dissociation of adsorbed AlH3(N(CH3)3) into adsorbed AlH2(N(CH3)3) and an adsorbed H atom on the (111) surface of Rh / rev-vdW-DF2 (remark: this method missed its lab check; it probably has a faster way to split) / activation energy from the adsorbed reactant 0.04 eV / transition-state energy relative to the gas-phase reactant -3.98 eV
the reaction CH3C(C)O* → CH3CO* + C* on Ru(0001) / optB88-vdW//rev-vdW-DF2 (remark: the same calculation in rev-vdW-DF2 missed its lab check) / activation energy from the adsorbed reactant 0.51 eV
the reaction CH3CHCH2* → CH2CHCH2* + H* on Ir(211) precovered with 3.7 O per nm², 1.09 nm² cell / RPBE//rev-vdW-DF2 (remark: the barrier may be too high, as the path starts above the reactants' lowest state) / activation energy from the adsorbed reactant 0.71 eV / reverse Ea relative to isolated adsorbed products 0.57 eV / coverage-induced shift of the transition-state energy from its clean-surface value, both relative to the gas phase 1.09 eV
the reaction HCOOH* → COOH* + H* on Mo(110) precovered with 2.7 CH2CHCH2 per nm², 1.12 nm² cell / r2SCAN+rVV10//rev-vdW-DF2 (remark: the same calculation in rev-vdW-DF2 missed its lab check on clean surfaces' barriers) / activation energy from the adsorbed reactant 0.13 eV / reverse Ea relative to isolated adsorbed products 1.00 eV / coverage-induced shift of the transition-state energy from its clean-surface value, both relative to the gas phase 0.15 eV
SiH3Cl(ads) → SiH3(ads) + Cl(ads) on MoSi2(112) (tetragonal, Si termination, O precoverage 12.1 nm⁻²), surface cell area 1.24 nm² / RPBE//rev-vdW-DF2 (remark: the surface itself rearranges; the layer has a lower arrangement that the search missed; may include a further rebuilding of the surface) / activation energy from the adsorbed reactant 1.44 eV / reverse Ea relative to isolated adsorbed products 1.19 eV
the reaction Al(C2H5)F2* → Al(C2H5)F* + F* on Al-terminated γ-TiAl(110) / optB88-vdW//rev-vdW-DF2 (remark: the same calculation in rev-vdW-DF2 missed its lab check) / activation energy from the adsorbed reactant 0.61 eV / transition-state energy relative to the gas-phase reactant -1.40 eV
the reaction Ni(acac)* → Ni* + acac* on Al/Ni-terminated NiAl(110), acac: acetylacetonate / rev-vdW-DF2 (remark: this method missed its lab check) / activation energy from the adsorbed reactant 0.67 eV
surface reaction CH3C(C)CH_ads → CH3CCH_ads + C_ads at the Al/Sc-terminated (111) surface of Al3Sc / r2SCAN+rVV10//rev-vdW-DF2 (remark: the same calculation in rev-vdW-DF2 missed its lab check) / activation energy from the adsorbed reactant 1.42 eV
surface reaction AlHCl_ads → AlH_ads + Cl_ads on single-crystal Cu(111) / r2SCAN+rVV10//rev-vdW-DF2 (remark: the same calculation in rev-vdW-DF2 missed its lab check) / activation energy from the adsorbed reactant 0.48 eV
N(CH3)3* → CH3N(CH2)CH3* + H* on the Al-terminated Al3Ti(110) surface / rev-vdW-DF2 (remark: this method missed its lab check) / activation energy from the adsorbed reactant 1.57 eV / transition-state energy relative to the gas-phase reactant 0.53 eV
splitting of adsorbed SiCl3N(C(CH3)(NCH3))(CH3) into surface-bound SiCl3 and N,N'-dimethylacetamidinate fragments on the NiSi2(111) face terminated by silicon, Me-amd: N,N'-dimethylacetamidinate / r2SCAN+rVV10//rev-vdW-DF2 (remark: the same calculation in rev-vdW-DF2 missed its lab check; a lower, chelated state may have been missed; only an estimate, as no saddle converged) / activation energy from the adsorbed reactant 1.16 eV
the reaction SiHCH3* → SiCH3* + H* on Ni/Si-terminated NiSi(111) / RPBE//rev-vdW-DF2 (remark: the surface itself rearranges; the saddle is mainly another motion than the bond's breaking) / activation energy from the adsorbed reactant 0.33 eV
SiCl(CH3)3* dissociation into SiCl(CH3)2* and CH3* on Co(0001) / optB88-vdW//rev-vdW-DF2 (remark: the same calculation in rev-vdW-DF2 missed its lab check; the path may rise further; only an estimate, as no saddle converged; further bonds break past the saddle) / activation energy from the adsorbed reactant 1.11 eV / transition-state energy relative to the gas-phase reactant 0.46 eV
HCO(a) → CH(a) + O(a) on CoAl(110)-Al/Co / optB88-vdW//rev-vdW-DF2 (remark: the same calculation in rev-vdW-DF2 missed its lab check) / activation energy from the adsorbed reactant 0.45 eV
decomposition of surface-bound CoH(PF3) to surface-bound CoH and PF3 on silicon-terminated CoSi2(111) / rev-vdW-DF2 (remark: this method missed its lab check; the barrier may be too low, as DFT didn't follow the whole path) / activation energy from the adsorbed reactant 1.51 eV
reaction Ir(cod)* → Ir* + cod* on Si-terminated IrSi(011) (axes b < a < c), cod: 1,5-cyclooctadiene / optB88-vdW//rev-vdW-DF2 (remark: the same calculation in rev-vdW-DF2 missed its lab check; only an estimate, as no saddle converged) / activation energy from the adsorbed reactant 2.31 eV
surface reaction Ta(cyclo[CCHCHCHCH])(ads) → Ta(ads) + cyclo[CCHCHCHCH](ads) on Al3Ta(110) (Al termination) / r2SCAN+rVV10//rev-vdW-DF2 (remark: the same calculation in rev-vdW-DF2 missed its lab check; only an estimate, as no saddle converged) / activation energy from the adsorbed reactant 2.87 eV
decomposition of surface-bound Ru(C2H4)F4 to surface-bound RuF4 and C2H4 on aluminum-terminated RuAl(100) / optB88-vdW//rev-vdW-DF2 (remark: the same calculation in rev-vdW-DF2 missed its lab check; only an estimate, as no saddle converged) / activation energy from the adsorbed reactant 0.99 eV
CH3CCHCCH(a) → CH2CCHCCH(a) + H(a) on IrAl(110)-Al/Ir / rev-vdW-DF2 (remark: this method missed its lab check) / activation energy from the adsorbed reactant 0.88 eV
formation of MoO(NH)Cl* and H* from MoO(NH2)Cl* on the Mo/N-terminated β-Mo2N(001) slab / r2SCAN+rVV10//rev-vdW-DF2 (remark: the same calculation in rev-vdW-DF2 missed its lab check) / activation energy from the adsorbed reactant 1.58 eV
the reaction iPr-dad* → CH3CH(CH2)NCHCHNCH(CH3)CH3* + H* on Ni-terminated δ-Ni2Si(100) (axes b < a < c), iPr-dad: 1,4-diisopropyl-1,4-diazabutadiene / optB88-vdW//rev-vdW-DF2 (remark: the same calculation in rev-vdW-DF2 missed its lab check) / activation energy from the adsorbed reactant 1.15 eV / transition-state energy relative to the gas-phase reactant -1.48 eV
SiFI3* → SiI3* + F* on the Si-terminated TaSi2(10-12) surface / RPBE//rev-vdW-DF2 (remark: the path may rise further; only an estimate, as no saddle converged; further bonds break past the saddle; the reactant is unbound in this method, so this means little) / activation energy from the adsorbed reactant 0.45 eV
fragmentation Ta(NH2)F2(a) → TaF2(a) + NH2(a) on (10-11)-oriented ε-TaN with nitrogen termination / rev-vdW-DF2 (remark: this method missed its lab check) / activation energy from the adsorbed reactant 0.56 eV
CH3CH2CH2CH2(a) → CH3CH2CH2CH(a) + H(a) on RhAl(110)-Al/Rh / optB88-vdW//rev-vdW-DF2 (remark: the same calculation in rev-vdW-DF2 missed its lab check) / activation energy from the adsorbed reactant 0.79 eV
the reaction CH3CHCH2* → CH3CHCH* + H* on Co/Si-terminated CoSi(100) / r2SCAN+rVV10//rev-vdW-DF2 (remark: the same calculation in rev-vdW-DF2 missed its lab check; the slab's lower magnetic state isn't used) / activation energy from the adsorbed reactant 0.95 eV / transition-state energy relative to the gas-phase reactant -0.52 eV
decomposition of surface-bound SiBr3N(CH3)2 to surface-bound N(CH3)2 and SiBr3 on silicon-terminated NbSi2(10-12) / optB88-vdW//rev-vdW-DF2 (remark: the same calculation in rev-vdW-DF2 missed its lab check) / activation energy from the adsorbed reactant 1.07 eV / transition-state energy relative to the gas-phase reactant 0.21 eV
CH3NH2(a) → CH2NH2(a) + H(a) on HfN(100)-Hf/N / rev-vdW-DF2 (remark: this method missed its lab check; the program warned about an electronic state) / activation energy from the adsorbed reactant 1.42 eV / transition-state energy relative to the gas-phase reactant 0.21 eV
the reaction CNC(CH2)NC* → CNCNC* + CH2* on Ni(111) / RPBE//rev-vdW-DF2 / activation energy from the adsorbed reactant 2.48 eV
reaction cyclo[CH(Si)CHCHCHCH]* → (Cp)* + Si* on Si-terminated TiSi(210) (axes b < c < a) / rev-vdW-DF2 (remark: this method missed its lab check; the saddle has no imaginary mode on a rigid slab; the saddle is mainly another motion than the bond's breaking) / activation energy from the adsorbed reactant 0.52 eV
reaction Mo(Cp)* → Mo(cyclo[CCHCHCHCH])* + H* on Si-terminated Mo3Si(110) / optB88-vdW//rev-vdW-DF2 (remark: the same calculation in rev-vdW-DF2 missed its lab check) / activation energy from the adsorbed reactant 1.70 eV
surface step cyclo[CH2CH2CH2CH2CHCH]* → cyclo[CH2CH2CH2CHCHCH]* + H* on the Si-terminated C54-TiSi2(111) surface / RPBE//rev-vdW-DF2 (remark: the reactant is unbound in this method, so this means little) / activation energy from the adsorbed reactant 1.02 eV
the reaction Ti(N(CH3)2)* → Ti* + N(CH3)2* on N/Ti-terminated TiN(100) / optB88-vdW//rev-vdW-DF2 (remark: the same calculation in rev-vdW-DF2 missed its lab check; an earlier saddle may be higher) / activation energy from the adsorbed reactant 1.32 eV